the reaction CH3OH* + F* → CH3O* + HF* on Ru(0001) / harmonic transition-state theory on RPBE//rev-vdW-DF2 / 300 °C reverse rate constant per site at unit coverages, log10(k/s⁻¹): 11.4
a-InGaZnO4 (6.9 OH/nm²), band of the bend of OH bonded to Ga (the lower in wavenumber of 2 such; one mode per cell), 1.2 nm² supercell / PBEsol (remark: not checked against measurements; one small patch, and a learned potential made the glass; rough, from few k-points) / sum of the two in-plane components of the infrared intensity per cell: 82 km/mol
loss of one H atom from adsorbed TaH2 to the surface, forming TaH* and H*, on Si-terminated TaSi2(10-12) / RPBE//rev-vdW-DF2 (remark: this method puts whole depositions too far uphill; the surface itself rearranges) / ΔEr (each adsorbed species calculated separately): 0.21 eV
amorphous multicomponent oxide with In, Ga and Zn cations in a mole ratio of 5:1:3, O atom (bonded to 2 In and 2 Zn at 1.96 to 2.18 Å), melt-quench model no. 1, without defects / r²SCAN (remark: such values missed their lab check; a learned potential made the glass) / ¹⁷O QCC (C_Q): -2.40 MHz / quadrupolar asymmetry parameter ηQ: 0.82
OH/H-terminated GaN(10-10) (one OH on each surface Ga, one H on each surface N), band of the bend of NH bonded to three Ga (the higher in wavenumber of 2 such; 10 modes per cell), 1.0 nm² supercell / PBEsol / harmonic band position averaged over modes with intensities as weights: 956 cm-1
ZrO2 in the monoclinic P21/c phase with Si on 6.25% of cation sites, the dopants occupying adjacent cation planes in turn, planes perpendicular to the polar-phase b axis, variable-cell relaxation to zero stress, Zr30Si2O64 supercell / r2SCAN+rVV10 (remark: not checked against measurements; the monoclinic phase is strongly distorted) / polycrystalline bulk modulus in the Hill approximation: 199 GPa / modulus of rigidity (Hill average): 87 GPa
the gas-phase dissociative electron attachment e⁻ + CF2=CH → CF2 + CH⁻, parent molecule: 2,2-difluorovinyl radical / ωB97M-V//ωB97X-D3(BJ) (remark: not checked against measurements) / 0 K thermochemical limit for the reaction: 3.58 eV
an extra Ga atom in amorphous silicon oxycarbide with 9% C and no H, charge 0, mean over cells' lowest sites / PBEsol on r2SCAN geometries (remark: not checked against measurements; the glass is a bond-switching model) / incorporation energy with respect to bulk Ga: 1.73 eV / solution energy referenced to the isolated Ga atom: -1.34 eV
a free-standing (111) film of 5 cation layers cut from cubic (Fm-3m) ZrO2, at -1.5% biaxial strain, bare, held to its symmetry / PBEsol on r2SCAN+rVV10 geometries (remark: not checked against measurements) / ΔE_bulk of the parent crystal at the same strain vs. the strain-free m-phase (P21/c): 151.8 meV per cation
NiSi(111) slab with one Ir atom substituted at the Ni site 0.3 Å below its Ni/Si-terminated surface, b < a < c setting / rev-vdW-DF2 (remark: this method missed its lab check on pure metals) / formation energy of substitutional Ir on the Ni site, referenced to solid Ir and ferromagnetic solid Ni: -0.46 eV / impurity segregation energy, E(this site) − E(same site type 4.0 Å deep): -0.20 eV
free-standing Hf0.5Zr0.5O2 slab (parent phase: polar orthorhombic Pca21, orientation: (011), cation layers: 8), c-axis polarization, alternating hafnium and zirconium planes, HCl uptake of 1 per 37 Å² per side / r2SCAN+rVV10 (remark: not checked against measurements; it may have no barrier to the lower form; only metastable) / mean cation–anion bond length in cation layer 1 (numbered from the positively polarized face): 2.101 Å / mean cation–anion bond length in cation layer 2 (numbered from the positively polarized face): 2.153 Å / mean cation–anion bond length in cation layer 3 (numbered from the positively polarized face): 2.123 Å / mean cation–anion bond length in cation layer 4 (numbered from the positively polarized face): 2.125 Å / mean cation–anion bond length in cation layer 5 (numbered from the positively polarized face): 2.119 Å / mean cation–anion bond length in cation layer 6 (numbered from the positively polarized face): 2.127 Å
hydrogenated silicon-rich silicon nitride (SRN, a-SiN:H, H atomic fraction 13%) represented by Si52N56H16, reaction Si-N + HF → Si-F + H-N of one molecule with one Si-N bond, initial state with the molecule next to one typical site: 1.75 Å bond, target Si with 4 N neighbors, leaving N with 3 Si neighbors, angles to the bond 118° and 127° / r2SCAN+rVV10 (remark: the glass is a bond-switching model) / attacked-Si Bader charge: 3.08 e / leaving N Bader charge: -2.30 e / net atomic charge of the molecule's F from Bader analysis: -0.82 e / Bader charge on the transferred H atom: 0.74 e
decomposition of CH2CH* to CH2C* and H* on the Sc/Si-terminated (010) surface of ScSi indexed with c < a < b / optB88-vdW//rev-vdW-DF2 (remark: not checked against measurements) / ΔEr (each adsorbed species calculated separately): 0.12 eV
α-quartz silicon(IV) oxide, interstitial Na diffusion, path: the lowest for long-range travel along one line, charge +1 / r²SCAN (remark: not checked against measurements) / migration energy: 0.07 eV / activation volume for migration (positive when the barrier increases with pressure): 1.0 Å³ / ∂Em/∂ε_biax in the (001) plane, tensile strain positive: -4 meV/% / lowest (signed) strain coefficient of the migration energy among orientations, under uniaxial tension along [100]: -33 meV/% / (∂Em/∂ε)_max over orientations, uniaxial stress along [100], tension positive: 14 meV/%
Hf2Al3 (space group Fdd2) / rev-vdW-DF2 / top of the phonon spectrum, neglecting LO/TO splitting: 385 cm-1 / zero-point vibrational energy (ZPVE): 0.039 eV/atom / vibrational entropy S_vib(298 K), per mol f.u.: 148.6 J/(mol K)
4H-carborundum (space group P63mc), Ru_i / r²SCAN / nearest-neighbor Ru-Si distance (charge state +2): 2.15 Å / nearest-neighbor Ru-Si distance (charge state +1): 2.16 Å / nearest-neighbor Ru-C distance (charge state 0): 1.88 Å / nearest-neighbor Ru-C distance (charge state -1): 2.00 Å / nearest-neighbor Ru-C distance (charge state -2): 2.10 Å
the gas-phase ion-pair formation e⁻ + ZrF4(NCMe) → ZrF3(NCMe)⁺ + F⁻ + e⁻, NCMe: acetonitrile / ωB97M-V//ωB97X-D3(BJ) (remark: not checked against measurements) / 0 K thermochemical limit for the reaction: 8.94 eV
gaseous BiF2⁺, singlet, cation of: bismuth difluoride / ωB97X-D3(BJ) / Bi partial atomic charge (Hirshfeld): 1.36 e / Hirshfeld net atomic charge on each fluorine: -0.18 e
amorphous HfAl2O5, reaction Al-O + H2O → Al-OH + H-O of one molecule with one Al-O bond, at one 1.75 Å bond picked as typical, with the attacked Al bonded to 4 O, and the leaving O to 1 Al and 2 Hf at angles of 96° and 126° to the bond / r2SCAN+rVV10 (remark: not checked against measurements; a learned potential made the glass; other bonds change too; the search is unsure in glasses with a metal; includes a lasting rearrangement of the glass) / relative energy ΔE of the reactant complex (free gas + empty glass = 0): 0.50 eV
H-terminated GaN(0001), neutral Mg atom on Ga's site, H coverage of 3/4 monolayer, surface supercell of 1.05 nm² / RPBE//r2SCAN+rVV10 (remark: r2SCAN+rVV10 missed its lab check; includes a rearrangement of the surface; other bonds change too; the polar slab has an unscreened field) / segregation energy from the fifth atomic layer to the top atomic layer (a covered site) (negative if favourable): -0.52 eV
gaseous HfCl3(OSiMe3), name: trichloro(trimethylsiloxo)hafnium / binary-encounter-Bethe (BEB) theory on Hartree-Fock orbitals with an ωB97M-V threshold (remark: not checked against measurements; Hartree-Fock's electronic state may differ from DFT's) / electron-impact TICS at 12 eV: 0.302 Å² / electron-impact TICS at 15 eV: 2.15 Å² / electron-impact TICS at 20 eV: 8.17 Å² / electron-impact TICS at 30 eV: 16.5 Å² / electron-impact TICS at 50 eV: 23.3 Å² / electron-impact TICS at 70 eV: 24.8 Å²
Cu2O(100) with 5.6 bridging OH/nm² (model of native copper oxide), isopropoxodimethylaluminium adsorbed, 1.43 nm² surface unit cell / HSE06-D3(BJ)//r2SCAN+rVV10 (remark: not checked against measurements; includes a rearrangement of the surface) / molecular adsorption energy, E(surface + molecule) − E(surface) − E(molecule): -1.86 eV
surface reaction CHCHCHCHCH_ads → CHCHCHCHC_ads + H_ads on single-crystal Ir(111) / optB88-vdW//rev-vdW-DF2 (remark: the same calculation in rev-vdW-DF2 missed its lab check) / activation energy from the adsorbed reactant: 0.42 eV
Hf0.5Zr0.5O2, tetragonal, S.G. P42/nmc, 6.25% of cation sites occupied by Ti, Hf15Zr15Ti2O64 SQS supercell, one configuration, matched to the polar phase's (001) plane at -3% biaxial strain, own lowest-energy orientation / r2SCAN+rVV10 (remark: the tetragonal cell is distorted, and is tetragonal only on average) / ρ: 8.224 g cm⁻³ / effective IR-active phonon frequency: 232 cm-1